With GGA-PBEsol, we obtain for CuAu-type In₀.₅Ga₀.₅As (+2% strain applied along the [110] axis) a lowest Γ-point phonon frequency excluding acoustic modes (imaginary reported as negative) of 57.85 cm-1.
Calculations on YGaAl2N4 (P-42m) with PET-OMAD-S (machine-learned potential) yield a lowest Γ-point phonon frequency excluding acoustic modes (imaginary reported as negative) of 146.3 cm-1.
Calculations on orthorhombic Se₂Si (Ibam) (ε_biax = +3% in the (100) plane, all other strains zero) with PET-OMat-S+D3(BJ) (machine-learned potential) yield a lowest Γ-point phonon frequency excluding acoustic modes (imaginary reported as negative) of 21.77 cm-1.
Calculations on Se₅SnZn₄ (I4/mmm) with PET-OMat-S (machine-learned potential) yield a lowest Γ-point phonon frequency excluding acoustic modes (imaginary reported as negative) of -83.89 cm-1.